Calculated properties

| Crystal | Theory | Remark | Neutral defect formation energy (solid antimony and solid gallium references) [eV] |
|---|---|---|---|
| Sb on Ga's site in free-standing monolayer GaTe | rev-vdW-DF2 | not checked against measurements | 1.69 |